crystal  system  theory  remark  ΔE vs. wurtzite (B4) [meV per formula unit]
zinc blende AlN doped with 16.7% Fe on the cation sites  stress-free, one quasi-random Al40Fe8N48 cell  DFT-LDA  not checked against measurements; an electronic state is unsure; a structure wasn't relaxed in its final electronic state  -43.2
Li+Nb co-substituted rocksalt GaN (cation-site fractions: 16.7% Li, 16.7% Nb)  stress-free, one quasi-random Ga32Li8Nb8N48 cell  DFT (PBEsol)  the same calculation in r2SCAN+rVV10 missed its lab check  260.7
B+Y co-substituted rocksalt AlN (cation-site fractions: 8.33% B, 8.33% Y)  stress-free, one quasi-random Al40B4Y4N48 cell  HSE06 on r²SCAN+rVV10 geometries  the same calculation in r2SCAN+rVV10 missed its lab check  330.2
Mg+Si co-substituted rocksalt Al0.75Sc0.25N (cation-site fractions: 4.17% Mg, 4.17% Si)  stress-free, one quasi-random Al32Sc12Si2Mg2N48 cell  HSE06 on r²SCAN+rVV10 geometries  the same calculation in r2SCAN+rVV10 missed its lab check  176.4
B+La co-substituted rocksalt AlN (cation-site fractions: 8.33% B, 8.33% La)  stress-free, one quasi-random Al40B4La4N48 cell  r²SCAN+rVV10  this method missed its lab check  425.2
rs-ZnO doped with 4.17 cat.% Na and compensated by V_O on 2.08% of the O sites  stress-free, one quasi-random Zn46Na2O47 cell  DFT (PBEsol)  the same calculation in r2SCAN+rVV10 missed its lab check  179.1
Be/Ge co-substituted AlN in the layered hexagonal phase, kept flat, with cation-site fractions of 12.5% and 12.5%, respectively  stress-free, one quasi-random Al36Be6Ge6N48 cell  DFT-LDA  not checked against measurements  259.9
Sr+Si co-substituted rocksalt AlN (cation-site fractions: 4.17% Sr, 4.17% Si)  stress-free, one quasi-random Al44Sr2Si2N48 cell  HSE06 on r²SCAN+rVV10 geometries  the same calculation in r2SCAN+rVV10 missed its lab check  412.0
Li+Si co-substituted rocksalt AlN (cation-site fractions: 8.33% Li, 16.7% Si)  stress-free, one quasi-random Al36Si8Li4N48 cell  DFT (r2SCAN)  the same calculation in r2SCAN+rVV10 missed its lab check  389.6
Ca-substituted ZnO in the layered hexagonal phase, kept flat, with Ca at 16.7% cation-site occupancy  stress-free, one quasi-random Zn40Ca8O48 cell  DFT (r2SCAN)  not checked against measurements  92.1
cation-deficient rocksalt Zn0.67Mg0.33O with 4.17% Ti and 4.17% compensating vacancies on the cation sublattice  stress-free, one quasi-random Zn28Mg16Ti2O48 cell  HSE06 on r²SCAN+rVV10 geometries  the same calculation in r2SCAN+rVV10 missed its lab check  51.5
Zn-Sn codoped zincblende AlN with 25% and 25% of the cations replaced, respectively  stress-free, one quasi-random Al24Zn12Sn12N48 cell  DFT (r2SCAN)  not checked against measurements  4.3
rock salt AlN with C on 2.08% of the anion sites and O on 2.08% of the anion sites  stress-free, Al48CN46O cell  DFT (PBEsol)  the same calculation in r2SCAN+rVV10 missed its lab check  204.3
zinc blende AlN with Zn on 12.5% of the cation sites and W on 4.17% of the cation sites  stress-free, one quasi-random Al40Zn6W2N48 cell  HSE06 on r²SCAN+rVV10 geometries  not checked against measurements  32.7
zb-ZnO:Hf with Hf on 4.17% of cation sites and compensating cation vacancies on 4.17%  stress-free, one quasi-random Zn44Hf2O48 cell  DFT (PBEsol)  not checked against measurements  -0.4
Be/Hf co-substituted GaN in the layered hexagonal phase, kept flat, with cation-site fractions of 4.17% and 4.17%, respectively  stress-free, one quasi-random Ga44Be2Hf2N48 cell  DFT (PBEsol)  not checked against measurements  410.3